Simulation summary

Formula & Theory & Remark & ΔH of reaction at 298 K [kJ mol⁻¹] \\
\hline
the gas-phase silylation HfCl4 + Si2H6 → Hf(SiH3)Cl3 + SiH3Cl & r2SCAN-D4//ωB97X-D3(BJ) & not checked against measurements & 117.8 \\